{"compound": "rhombohedral SnGe2C5", "space_group": "R3m, No. 160", "method": "SCAN+rVV10", "electronic DOS in a window of about ±0.2 eV centered on the Fermi energy [states/eV per atom]": 0.070}
{"compound": "tetragonal RhRuSrP2", "space_group": "I-4m2, No. 119", "method": "DFT-PBEsol", "electronic DOS in a window of about ±0.2 eV centered on the Fermi energy [states/eV per atom]": 0.361, "polycrystalline shear modulus in the Voigt-Reuss-Hill approximation [GPa]": 50.92, "Young's modulus (Voigt–Reuss–Hill average) [GPa]": 129.9, "second-order elastic constant C11 [GPa]": 242.5, "second-order elastic constant C12 [GPa]": 101.4, "second-order elastic constant C13 [GPa]": 51.55}
{"compound": "tetragonal Au2ScBa", "space_group": "P4/mmm, No. 123", "method": "DFT-HSE06", "electronic DOS in a window of about ±0.2 eV centered on the Fermi energy [states/eV per atom]": 0.691, "mean magnitude of the group velocity on the Fermi surface [10⁵ m/s]": 4.932}
{"compound": "tetragonal Al2ZnCu4Sc", "space_group": "P4/mmm, No. 123", "method": "DFT-PBEsol", "electronic DOS in a window of about ±0.2 eV centered on the Fermi energy [states/eV per atom]": 0.390, "polycrystalline shear modulus in the Voigt-Reuss-Hill approximation [GPa]": 44.66, "Young's modulus (Voigt–Reuss–Hill average) [GPa]": 119.3, "second-order elastic constant C11 [GPa]": 215.1, "second-order elastic constant C12 [GPa]": 39.63, "second-order elastic constant C13 [GPa]": 112.5}
{"compound": "hexagonal In3Rh2Sc3", "space_group": "P-62m, No. 189", "method": "DFT-HSE06", "electronic DOS in a window of about ±0.2 eV centered on the Fermi energy [states/eV per atom]": 0.483}
{"compound": "rhombohedral Hf3BN", "space_group": "R3m, No. 160", "method": "HISS", "electronic DOS in a window of about ±0.2 eV centered on the Fermi energy [states/eV per atom]": 0.441}
{"compound": "SrCu3Zn2", "space_group": "P6/mmm", "method": "PBEsol+SOC", "electronic DOS in a window of about ±0.2 eV centered on the Fermi energy [states/eV per atom]": 0.347}
{"compound": "hexagonal Ga3Ir2Ti3", "space_group": "P-62m, No. 189", "method": "DFT (LDA)", "electronic DOS in a window of about ±0.2 eV centered on the Fermi energy [states/eV per atom]": 0.429}